First-principles data

We ran ωB97M-V/SMD//B3LYP-D4 with 12 explicit outer waters plus a DLPNO-CCSD(T) correction found without them on the acid dissociation [Pt(C2H7NO)(H2O)2]²⁺ ⇌ [Pt(C2H6NO)(H2O)2]⁺ + H⁺ in water (ligand, in any protonation state: ethanolamine) (remark: the same calculation in ωB97M-V/SMD missed its lab check; the method's mean absolute error on like measurements is 1.9 log units) and found that its pK_a at 25 °C is 1.6.
We ran PBE0-D3(BJ)/SMD//B3LYP-D4 with no outer waters and a literature proton hydration energy on the aqueous equilibrium [La(C3H2O4)(H2O)8]⁺ ⇌ [La(C3H2O4)(OH)(H2O)6] + H2O + H⁺ (ligand, in any protonation state: malonate) (remark: the same calculation in ωB97M-V/SMD missed its lab check; the method's mean absolute error on like measurements is 4.1 log units) and found that its pK_a at 25 °C is 12.0.
When the acid dissociation [Au(CH3N5)(OH)(H2O)2]²⁺ ⇌ [Au(CH3N5)(OH)2(H2O)]⁺ + H⁺ in water (ligand, in any protonation state: 5-aminotetrazolate) is calculated with ωB97M-V/SMD//B3LYP-D4 with 12 explicit outer waters (remark: this method missed its lab check; the method's mean absolute error on like measurements is 1.6 log units), the pK_a at 25 °C is -1.0 and the standard reaction free energy ΔG° at 25 °C is -5.8 kJ/mol.
We ran PBE0-D3(BJ)/SMD//B3LYP-D4 with no outer waters and a literature proton hydration energy on the solution-phase equilibrium [TaOF2(OH)2(H2O)]⁻ ⇄ [TaOF2(OH)3]²⁻ + H⁺ (solvent: water) (remark: the same calculation in ωB97M-V/SMD missed its lab check; the method's mean absolute error on like measurements is 4.1 log units) and found that its pK_a at 25 °C is 12.8.
We ran r2SCAN-D4/SMD//B3LYP-D4 with no outer waters and a literature proton hydration energy on [Au(C3H3O4)(OH)(H2O)2]⁺ = [Au(C3H2O4)(OH)(H2O)] + H2O + H⁺ (aqueous) (ligand, in any protonation state: malonate) (remark: the same calculation in ωB97M-V/SMD missed its lab check; the method's mean absolute error on like measurements is 4.0 log units) and found that its pK_a at 25 °C is -7.9.
We ran PBE0-D3(BJ)/SMD//B3LYP-D4 with 12 explicit outer waters on [Hg(C2H5NO2)(OH)(H2O)]⁺ = [Hg(C2H4NO2)(OH)] + H2O + H⁺ (aqueous) (ligand, in any protonation state: glycinate) (remark: the same calculation in ωB97M-V/SMD missed its lab check; the method's mean absolute error on like measurements is 2.2 log units) and found that its pK_a at 25 °C is 1.2.
We ran ωB97M-V/SMD//B3LYP-D4 with no outer waters and a literature proton hydration energy on the acid dissociation [Zn(C2H3N3)2(H2O)4]²⁺ ⇌ [Zn(C2H2N3)(C2H3N3)(H2O)4]⁺ + H⁺ in water (ligand, in any protonation state: 1,2,4-triazole) (remark: this method missed its lab check; the method's mean absolute error on like measurements is 4.1 log units) and found that its pK_a at 25 °C is 4.3 and its standard reaction free energy ΔG° at 25 °C is 24.6 kJ/mol.
We ran r2SCAN-D4/SMD//B3LYP-D4 with 12 explicit outer waters on [Ce(NO3)(H2O)8]³⁺ ⇌ [Ce(NO3)(OH)(H2O)6]²⁺ + H2O + H⁺ (aq) (ligand, in any protonation state: nitrate) (remark: the same calculation in ωB97M-V/SMD missed its lab check; the method's mean absolute error on like measurements is 2.6 log units) and found that its pK_a at 25 °C is -6.3.